First-principles data

## Ti2Mo2Rh2C2N in P63mc
DFT (r2SCAN) results
atomic volume: 11.7 Å^3/atom

## K2Nb3O6 (0001) surface in P63/mcm
DFT (r2SCAN) results
vacuum work function: 1.80 eV

## TcB6O12 in P-1, start: HSE06
G0W0@HSE06 results
bandgap from single-shot GW on top of HSE06: 2.38 eV
smallest direct QP gap between same-spin bands from one-shot GW on HSE06: 2.39 eV
spin splitting of the conduction band edge (HSE06+G0W0): 0.36 eV
VBM spin splitting (G0W0, HSE06 starting point): 1.28 eV

## hcp Cu in P63/mmc, (0001) surface
DFT (r2SCAN) results
vacuum work function: 4.87 eV
lab value: Cu (phase not stated): work function = 4.65 eV (clean surface in vacuum)

## Zr16N17 (104) surface in P-1
DFT (r2SCAN) results
remark: on (104), O next to Zr, H to N
r2SCAN final-state (FS) energy of H2O split into neighbouring adsorbates: -1.67 eV

## Mg3AsN in R-3c
DFT (r2SCAN) results
atomic volume: 14.9 Å^3/atom

## RbNbTe2 in P63/mmc
hybrid DFT (HSE06) results
calculated band gap: 1.01 eV

## TiCuSi (101) surface in Pnma
DFT (r2SCAN) results
surface energy: 2.14 J m-2

## Gd2MgHfO6 in P21/m
HSE06, on the structure from r²SCAN, of the electrons alone, at long wavelengths results
birefringence δ: 0.055
optical refractive index: 1.999

## FrRb11(OCN)12 in C2
r²SCANh results
calculated band gap: 5.93 eV

## CrMnB3 in Cmcm
DFT (r2SCAN) results
formation energy per atom: -0.06 eV atom⁻¹

## K2Mo3Te4 (111) surface in Pm-3m
DFT (r2SCAN) results
surface energy: 0.17 J m-2